[BEEF-vdW] LuGaO3 in Pm-3m: elastic constant C44 = 91.73 GPa, νH = 0.274, polycrystalline longitudinal sound velocity = 6.040 km/s, transverse acoustic velocity vT in polycrystalline form = 3.371 km/s, Debye temperature (elastic) = 498.6 K
[r2SCAN+rVV10] Al6 Sc1 Y2 Zn6 in Fmmm, -2.4% [001] uniaxial strain: density of states within about 0.4 eV of the Fermi energy = 0.250 states/eV per atom, elastic strain energy = 5.502 meV/atom, uniaxial tensile stress (negative in compression) = -4.265 GPa